At the r²SCAN+rVV10//rev-vdW-DF2 level, the reaction Ni(CH2CHCH2)(Cp)* → Ni(cyclo[CCHCHCHCH])(CH2CHCH2)* + H* on Si-terminated NiSi2(111) precovered with 5.2 H per nm² (1.15 nm² surface supercell) (remark: the same calculation in rev-vdW-DF2 missed its lab check on clean surfaces' barriers; DFT didn't follow the whole path) shows a reaction barrier measured from the adsorbed reactant of 0.99 eV, a transition-state energy relative to the gas-phase reactant of -0.77 eV and a change in apparent activation energy relative to the clean surface, both measured from the gas phase of 0.06 eV. According to r²SCAN+rVV10//rev-vdW-DF2, the reaction PH* → H* + P* on Al/Cu-terminated θ-CuAl2(101) (remark: the same calculation in rev-vdW-DF2 missed its lab check) has a reaction barrier measured from the adsorbed reactant of 0.43 eV.